DFT results

1. ZnAs (P1̄, No. 2): DFT (r2SCAN) √⟨u²⟩ per Cartesian component for Zn at 0 K 0.053 angstrom, √⟨u²⟩ per Cartesian component for As at 0 K 0.044 angstrom
2. Ti₅La₄Si₄O₂₂ (C2/m, No. 12): r²SCAN+U and PBEsol+U max. polar LO freq. 1181 cm-1
3. Li₃GaB₂O₆ (P1̄, No. 2): DFT (r2SCAN) ω_max 1476 cm-1, maximum ωLO(Γ) 1476 cm-1, ⟨ωph⟩ 531 cm-1, TD derived from the average phonon frequency 1019 K, largest frequency gap in the phonon band structure 150 cm-1, zero-point energy (ZPE) 98.8 meV atom⁻¹
4. Al₂FeTeO₈ (Cmmm, No. 65): r²SCAN+U (remark: without LO-TO splitting) top zone-centre optical mode 834 cm-1